Within PBEsol, the Ca3TaN3(001) surface (No. 63) (d_slab = 7.6 Å) is found to have a surface energy of 0.84 J/m^2.
the Sc3NiZn2(110) surface (No. 123) (d_slab = 4.6 Å) was studied in PBEsol, where its surface energy equals 1.43 J/m^2.
Within HSE06, the Sc4PtCu2Al(11-20) surface (No. 166) (d_slab = 11.5 Å) (remark: doubtful: it includes the strain energy of another functional's geometry) is found to have a surface energy of 1.39 J/m^2.
Within HSE06, the (010) surface of ScBiSe3 (P21/m) (3.9 Å film) is found to have a surface energy of 0.31 J/m^2.